DFT results

r2SCAN meta-GGA run on Zr2ZnGa3 (R-3m), Hf substituting for Zr, 1 in 8 finished: ΔE_sub = 0.38 eV
HSE06 hybrid DFT run on corundum-type In2O3 (R-3c, rhombohedral), Sc_In defect, 1 in 16 (remark: doubtful: it includes the strain energy of another functional's geometry) finished: ΔE_sub = -5.13 eV
r2SCAN meta-GGA run on Nb2GaC (R-3m, rhombohedral), Pb_Ga defect, 1 in 7 finished: ΔE_sub = 1.01 eV
rVV10 run on InGa3TeSe3 (P3m1, trigonal), Cl_Se defect (site 2 of 3), 1 in 12 finished: ΔE_sub = 0.13 eV
r²SCAN+SOC run on TiPt5P (P4/mmm, tetragonal), Cl_P defect, 1 in 4 finished: ΔE_sub = 3.77 eV
vdW-DF3-opt2 run on GaAl3As2Sb2 (P3m1, trigonal), Cd_Ga defect, 1 in 4 (remark: doubtful: it includes the strain energy of another functional's geometry) finished: ΔE_sub = 0.52 eV
HSE06 hybrid DFT run on beta-WSi2, Y_W defect, 1 in 9 (remark: doubtful: it includes the strain energy of another functional's geometry) finished: ΔE_sub = 1.47 eV
r2SCAN meta-GGA run on CuBS2 (I-42d, tetragonal), substitutional zinc on the boron site, 1 in 10 finished: ΔE_sub = -0.27 eV
vdW-DF2 run on Sc2Rh5CuB2 (P4/mbm, tetragonal), Li_Cu defect, 1 in 4 (remark: doubtful: it includes the strain energy of another functional's geometry) finished: ΔE_sub = -0.65 eV
optB86b-vdW run on L12-ordered Au3Cu, Be_Au defect, 1 in 24 (remark: doubtful: it includes the strain energy of another functional's geometry) finished: ΔE_sub = 0.21 eV
HSE06 hybrid DFT run on Sc5Sb3S (P-31m), P substituting for S, 1 in 6 finished: ΔE_sub = 1.11 eV
r²SCAN+SOC run on Pd2NiAg3Sn2 (Pm), Au substituting for Pd (site 2 of 2), 1 in 8 (remark: doubtful: it includes the strain energy of another functional's geometry) finished: ΔE_sub = 0.52 eV